Simulation summary

With LDA, we obtain for W2MoSi (Ama2, No. 40) (remark: doubtful) a density of states N(E) averaged over approximately E_F ± 0.2 eV of 0.438 states/eV per atom.

Calculations on C15 ZrCo2 (Fd-3m, No. 227) with HSE06 yield a density of states N(E) averaged over approximately E_F ± 0.2 eV of 0.834 states/eV per atom.